{"formula": "Al3 Ru2", "sg": "I4/mmm", "case": "Br interstitial migration", "xc": "r²SCAN+rVV10 on rescaled r²SCAN geometries", "remark": "not checked against measurements; the small cell strains the interstitial, raising its energy; the small cell strains the saddle, raising its energy; reaching this path from the most stable site may cost more", "energy barrier to diffusion parallel to the (001) plane uncorrected for zero-point vibrations [eV]": 2.19, "activation energy for migration in the (001) plane including r2SCAN zero-point energy [eV]": 2.17}
{"formula": "VSi2", "sg": "P6222", "case": "N migration by the interstitial mechanism", "xc": "RPBE on rescaled r²SCAN geometries", "remark": "not checked against measurements; by separate channels that join only at a higher energy", "energy barrier to diffusion parallel to the (001) plane uncorrected for zero-point vibrations [eV]": 0.60, "activation energy for migration in the (001) plane including r2SCAN zero-point energy [eV]": 0.56}